Calculated properties

Within PBEsol ΔSCF on r²SCAN+rVV10 geometries, a C atom (bonded to H, 2 C and Co; one of 5 alike) of intact adsorbed CoCp(CO)2 on fluorinated m-HfO$_2$($\bar{1}$11) at a coverage of 18.3 F atoms nm⁻² (coverage 0.76 per nm²) (remark: its lab check passed, but had no case like this; the surface is metastable, as it has a lower form; a bond of the surface opens) is found to have an E$_B$(C 1s) (adsorbate-free surface E$_{vac}$ = 0, calibrated to one experimental line) of 291.02 eV.
A C atom (in C7H11HfN; bonded to H, 2 C and Hf; one of 5 alike) of the adsorbed product of the step O-H* + O-Hf(C5H5)(NMe2)2* → (O)2Hf(C5H5)(NMe2)* + HNMe2 (earlier: HfCp(NMe2)3 binds at O-H and loses NMe2 as HNMe2) on hydroxylated monoclinic ZrO2(001), with 7.5 bridging OH per nm² (coverage 0.93 per nm²) was studied in HSE06 ΔSCF on r²SCAN+rVV10 geometries (remark: its lab check passed, but had no case like this; the product may have lower forms), where its E$_B$(C 1s) (adsorbate-free surface E$_{vac}$ = 0, calibrated to one experimental line) equals 289.81 eV.
A C atom (bonded to 3 H and C; one of 2 alike) of intact adsorbed iPrOH on F-covered anatase TiO$_2$(101) surface with 5.2 nm⁻² terminal and 5.2 nm⁻² bridging F (coverage 0.86 per nm²) was studied in PBEsol ΔSCF on r²SCAN+rVV10 geometries (remark: its lab check passed, but had no case like this), where its E$_B$(C 1s) (adsorbate-free surface E$_{vac}$ = 0, calibrated to one experimental line) equals 290.94 eV.
Within PBEsol ΔSCF on r²SCAN+rVV10 geometries, a C atom (in CH5OSi; bonded to 3 H and Si) of the adsorbed product of the step O-SiHMe(OEt)* + H2O → O-SiHMe(OH)* + EtOH (earlier: SiHMe(OEt)2 binds at O-H and loses OEt as EtOH) on amorphous SiO$_2$ surface at a coverage of 4.1 OH per nm² (coverage 0.69 per nm²) (remark: its lab check passed, but had no case like this; one small patch, and a learned potential made the glass; the surface is metastable, as it has a lower form; the product may have lower forms) is found to have an E$_B$(C 1s) (adsorbate-free surface E$_{vac}$ = 0, calibrated to one experimental line) of 290.16 eV.